Calculated properties

When Ti₃ScN₄ (Pm-3m) is calculated with rSCAN (remark: doubtful: it includes the strain energy of another functional's geometry), the enthalpy of mixing ΔH_mix from the Fm-3m end members ScN and TiN is 29.43 meV/atom.